First-principles data

The (101) face of LaY4Ag (P4/mmm) (10.4 Å thick layer) was studied in r2SCAN meta-GGA, where its average nearest-neighbor distance equals 3.236 angstrom, its film thickness t from the outermost nuclear positions equals 8.920 angstrom and its shortest interatomic distance d_min equals 3.006 angstrom.

The (110) surface of CaLa4Zn5 (P4/mmm) (10.4 Å film) was studied in BLYP, where its WF equals 1.71 eV.

V(Ta) (q = 0) in TaWRu6 (P4/mmm) (32-site supercell) was studied in HSE06 hybrid DFT, where its density of states within about 0.4 eV of the Fermi energy equals 0.886 states/eV per atom.

Within DFT-LDA, the (110) face of YScAg4 (P4/mmm) (10.1 Å thick layer) (remark: doubtful: it includes the strain energy of another functional's geometry) is found to have an E_surf of 1.29 J/m².

The (110) surface of RuCuAl2 (Fm-3m) (10.5 Å film) was studied in r2SCAN meta-GGA, where its E_surf equals 1.55 J/m².

A neutral Co-on-Ir antisite (next to 8 Co and 4 Ir) in Ir3Co5 (I4/mmm) (32-atom cell) was studied in r²SCAN+rVV10, where its density of states within about 0.4 eV of the Fermi energy equals 0.976 states/eV per atom, its spin polarisation near the Fermi level equals -42.93 %, its total magnetization of the cell equals 50.68 Bohr magnetons and its largest atomic spin magnetic moment equals 2.104 Bohr magnetons.

BaPd5 (P6/mmm) was studied in HSE06 hybrid DFT, where its density of states within about 0.4 eV of the Fermi energy equals 0.632 states/eV per atom.

Within HSE06 hybrid DFT, LiBa3SrBi3O12 (R-3m) is found to have a calculated E_gap of 2.09 eV.

The (100) surface of Fe5O8 (C2/m) (4.8 Å film) was studied in GGA-PBEsol, where its density of states within about 0.2 eV of the Fermi energy equals 0.652 states/eV per atom, its spin polarisation near the Fermi level equals -44.35 % and its largest atomic spin magnetic moment equals 2.599 Bohr magnetons.

H(i) (q = 0) in Na4FeO3 (Cc) (48-site supercell) was studied in GW (G0W0 from r²SCAN), where its calculated HOMO-LUMO gap equals 1.220 eV.

The (001) face of MoSi2 (Pnma) (8.4 Å thick layer) was studied in TASK, where its density of states within about 0.2 eV of the Fermi energy equals 0.189 states/eV per atom.

In(Ag) (q = 0) in Ca2AgIn5 (I4/mmm) (32-atom supercell, elemental reference states) was studied in r2SCAN meta-GGA, where its defect formation energy equals -0.53 eV.

Within r2SCAN meta-GGA, Fe2PdAl2B2 (Cmmm) is found to have a formation energy per atom of -0.46 eV per atom.

Mn(Rh) in Ba6RhPd2Au (R3) (1 out of 4) was studied in GGA-PBEsol, where its ΔE_sub equals 2.33 eV.

Within PBEsol+D3(BJ), InAl3As2Sb2 (Cm) (remark: doubtful: it includes the strain energy of another functional's geometry) is found to have a formation energy per atom of -0.12 eV per atom.

Within TM, YScIr6B (F-43m) is found to have a formation energy per atom of -0.65 eV per atom.